DFT results

Formula  Symmetry  Method  Calculated minimum direct energy gap [eV]
Ca2LaCP  No. 99  LAK  0.982
CsRbNiF6  F-43m  HSE  4.435